| crystal | space group | theory | result |
|---|---|---|---|
| HfFeP | Pnma | r2SCAN | maximum on-site magnetic moment 2.13 μB; spontaneous magnetization 0.00 T; modulus of the electron spin polarization P(EF) 0.0 %; energy gain of the FM state over the most stable alternative spin configuration -49.4 meV per magnetic atom |
| BaCoON | P31 | r2SCAN+rVV10 | maximum on-site magnetic moment 2.05 μB; spontaneous magnetization 0.00 T; energy gain of the FM state over the most stable alternative spin configuration -377 meV per magnetic atom |